Computed values

a reaction intermediate of TiF4 + AlCl3 → TiClF3 + AlCl2F (ligand exchange, gas phase) (singlet, both breaking and forming bonds present) was studied in ωB97X-D3(BJ), where its Al–F separation for the bond created by the reaction equals 1.75 Å and its MBO(Al–F) for the bond formed during the reaction equals 0.74.
Within ωB97X-D3(BJ), the reactant-side complex (gas-phase ligand exchange, TiF4 + Al(C2H5)3 → Ti(C2H5)F3 + Al(C2H5)2F) (singlet state) is found to have an Al–F separation for the bond created by the reaction of 2.13 Å and a MBO(Al–F) for the bond formed during the reaction of 0.17.
Within ωB97X-D3(BJ), a reaction intermediate of WF6 + AlH(CH3)2 → WHF5 + Al(CH3)2F (ligand exchange, gas phase) (singlet, both breaking and forming bonds present) is found to have an Al–F separation for the bond created by the reaction of 1.79 Å and a MBO(Al–F) for the bond formed during the reaction of 0.63.
Within ωB97X-D3(BJ), the reactant-side complex (gas-phase ligand exchange, RhF6 + AlCl3 → RhClF5 + AlCl2F) (2S + 1 = 4) is found to have an Al–F separation for the bond created by the reaction of 1.81 Å and a MBO(Al–F) for the bond formed during the reaction of 0.61.
a reaction intermediate of HfF4 + Al(C2H5)3 → Hf(C2H5)F3 + Al(C2H5)2F (ligand exchange, gas phase) (singlet, both breaking and forming bonds present) was studied in ωB97X-D3(BJ), where its Al–F separation for the bond created by the reaction equals 1.80 Å and its MBO(Al–F) for the bond formed during the reaction equals 0.64.
Within ωB97X-D3(BJ), the reactant complex of the gas-phase insertion AlF3 + SiF2 → Al(SiF3)F2 (singlet) is found to have an Al–F distance (bond broken in the reaction) of 1.66 Å, an Al-F Mayer bond order (bond broken by the reaction) of 1.08, an Al–Si separation for the bond created by the reaction of 2.60 Å, a MBO(Al–Si) for the bond formed during the reaction of 0.51, a Si–F separation for the bond created by the reaction of 3.22 Å and a MBO(Si–F) for the bond formed during the reaction of 0.00.
Within ωB97X-V, the post-reactive complex for MoOF4 + AlH3 → MoH(O)F3 + AlH2F (ligand exchange, gas phase) (singlet state) is found to have an Al–F separation for the bond created by the reaction of 1.65 Å and a MBO(Al–F) for the bond formed during the reaction of 1.11.
a reaction intermediate of TaF5 + AlI3 → TaF4I + AlFI2 (ligand exchange, gas phase) (singlet, both breaking and forming bonds present) was studied in ωB97X-D3(BJ), where its Al–F separation for the bond created by the reaction equals 1.80 Å and its MBO(Al–F) for the bond formed during the reaction equals 0.62.
Within ωB97X-D3(BJ), a reaction intermediate of MoOF4 + AlCl3 → MoOClF3 + AlCl2F (ligand exchange, gas phase) (singlet, both breaking and forming bonds present) is found to have an Al–F separation for the bond created by the reaction of 1.74 Å and a MBO(Al–F) for the bond formed during the reaction of 0.73.
the reactant complex of the gas-phase ligand exchange AlF3 + SiCl4 → AlClF2 + SiCl3F (singlet) was studied in ωB97X-D3(BJ), where its Al–F distance (bond broken in the reaction) equals 1.65 Å, its Al-F Mayer bond order (bond broken by the reaction) equals 1.06, its Si–Cl distance (bond broken in the reaction) equals 2.09 Å, its Si-Cl Mayer bond order (bond broken by the reaction) equals 1.00, its Al–Cl separation for the bond created by the reaction equals 2.44 Å and its MBO(Al–Cl) for the bond formed during the reaction equals 0.41.
Within ωB97X-D3(BJ), the gas-phase ligand exchange RuOF4 + Al(CH3)3 → RuO(CH3)F3 + Al(CH3)2F is found to have a new Al–F bond length in the second product of 1.67 Å, a Mayer bond order of the second product's new aluminum–fluorine bond of 1.06 and a Hirshfeld charge on Al in the second product of 0.65 e.
the product complex of the gas-phase ligand exchange AlF3 + Al(C2H5)3 → Al(C2H5)F2 + Al(C2H5)2F (singlet) was studied in ωB97X-D3(BJ), where its Al–F separation for the bond created by the reaction equals 1.86 Å and its MBO(Al–F) for the bond formed during the reaction equals 0.53.
Within ωB97X-D3(BJ), the reactant complex of the gas-phase ligand exchange MoOF4 + AlH3 → MoH(O)F3 + AlH2F (singlet) is found to have an Al–F separation for the bond created by the reaction of 3.34 Å and a MBO(Al–F) for the bond formed during the reaction of 0.00.
the post-reactive complex for NbF5 + AlI3 → NbF4I + AlFI2 (ligand exchange, gas phase) (singlet state) was studied in ωB97X-D3(BJ), where its Al–F separation for the bond created by the reaction equals 1.78 Å and its MBO(Al–F) for the bond formed during the reaction equals 0.66.
the product complex of the gas-phase ligand exchange SiF4 + AlH(CH3)2 → SiHF3 + Al(CH3)2F (singlet) was studied in ωB97X-D3(BJ), where its Al–F separation for the bond created by the reaction equals 1.73 Å and its MBO(Al–F) for the bond formed during the reaction equals 0.82.
the post-reactive complex for GaF3 + AlH(CH3)2 → GaHF2 + Al(CH3)2F (ligand exchange, gas phase) (singlet state) was studied in ωB97X-D3(BJ), where its Al–F separation for the bond created by the reaction equals 1.84 Å and its MBO(Al–F) for the bond formed during the reaction equals 0.56.
the post-reactive complex for GaF3 + Al(CH3)2Cl → GaClF2 + Al(CH3)2F (ligand exchange, gas phase) (singlet state) was studied in ωB97X-D3(BJ), where its Al–F separation for the bond created by the reaction equals 1.86 Å and its MBO(Al–F) for the bond formed during the reaction equals 0.55.
RhF6 + Al(CH3)3 → Rh(CH3)F5 + Al(CH3)2F (gas-phase ligand exchange) was studied in ωB97X-D3(BJ), where its new Al–F bond length in the second product equals 1.67 Å, its Mayer bond order of the second product's new aluminum–fluorine bond equals 1.06 and its Hirshfeld charge on Al in the second product equals 0.65 e.
the first transition state in the aqueous cleavage of the Al-F bond of [AlF(H2O)4-F]⁺ by F⁻ (3 further explicit waters, etchant at 1 mol/L, a path on which the metal first binds the new group; at this point: Al-F forms) was studied in B3LYP-D4/C-PCM, where its Al–F(leaving group) distance equals 1.721 Å, its absolute value of the imaginary frequency equals 116 cm^-1, its forming Al–F bond distance equals 2.786 Å and its angle between the incoming and leaving groups at the reaction center equals 177 °.
Within ωB97X-D3(BJ), the post-reactive complex for ZrF4 + AlI3 → ZrF3I + AlFI2 (ligand exchange, gas phase) (singlet state) is found to have an Al–F separation for the bond created by the reaction of 1.79 Å and a MBO(Al–F) for the bond formed during the reaction of 0.66.
Within ωB97X-D3(BJ), a reaction intermediate of WF6 + AlH3 → WHF5 + AlH2F (ligand exchange, gas phase) (singlet, both breaking and forming bonds present) is found to have an Al–F separation for the bond created by the reaction of 1.77 Å and a MBO(Al–F) for the bond formed during the reaction of 0.66.
Within ωB97X-D3(BJ), a reaction intermediate of ZrF4 + Al(C2H5)3 → Zr(C2H5)F3 + Al(C2H5)2F (ligand exchange, gas phase) (singlet, both breaking and forming bonds present) is found to have an Al–F separation for the bond created by the reaction of 1.80 Å and a MBO(Al–F) for the bond formed during the reaction of 0.67.
Within ωB97X-D3(BJ), the post-reactive complex for AlF3 + AlCl3 → AlClF2 + AlCl2F (ligand exchange, gas phase) (singlet state) is found to have an Al–F separation for the bond created by the reaction of 1.81 Å and a MBO(Al–F) for the bond formed during the reaction of 0.62.
the reactant complex of the gas-phase ligand exchange MoOF4 + AlCl3 → MoOClF3 + AlCl2F (singlet) was studied in ωB97X-D3(BJ), where its Al–F separation for the bond created by the reaction equals 1.90 Å and its MBO(Al–F) for the bond formed during the reaction equals 0.41.